DFT results

Compound	Symmetry	Method	Spectral width of the indefinite-permittivity range [eV]	Absorptive part ε<sub>2</sub> of the interband dielectric function averaged from 800 to 2500 nm
monoclinic MgAg<sub>4</sub>Ga<sub>3</sub>	C2/m	DFT-r2SCAN	0.00	44
orthorhombic Y<sub>3</sub>Mg<sub>2</sub>Ag<sub>3</sub>	Immm	DFT-r2SCAN	0.00	34
Sr4AgAu3	Pmm2	DFT-r2SCAN	0.00	23
BaPd2Sn	Pmmn	DFT-r2SCAN	1.37	19
tetragonal Sr<sub>2</sub>ScPd<sub>4</sub>Ge<sub>3</sub>	P-4m2	DFT-r2SCAN	0.00	34
Y6RhPd2	Immm	DFT-r2SCAN	0.00	37
orthorhombic CaMg<sub>7</sub>Ag<sub>5</sub>	Imm2	DFT-r2SCAN	0.00	46
orthorhombic Ba<sub>3</sub>Cu<sub>2</sub>Sn<sub>7</sub>	Cmmm	DFT-r2SCAN	0.00	43
LaYAu3	Cmcm	DFT-r2SCAN	0.00	42
tetragonal Zr<sub>2</sub>Co	I4/mcm	DFT-r2SCAN	0.00	54
orthorhombic PdInGa	Pnma	DFT-r2SCAN	0.00	56
hexagonal Sc<sub>6</sub>RhAl<sub>2</sub>	P-62m	DFT-r2SCAN	0.00	34
Sr2Pd4In3Sb	P-4m2	DFT-r2SCAN	0.00	41
orthorhombic In<sub>5</sub>Ga<sub>2</sub>Bi<sub>2</sub>	Cmce	r2SCAN+rVV10	0.00	101
CaCuAl4	Cmcm	DFT-r2SCAN	0.00	43
trigonal Zn<sub>7</sub>Ga<sub>4</sub>Al	P-3m1	DFT-r2SCAN	0.00	60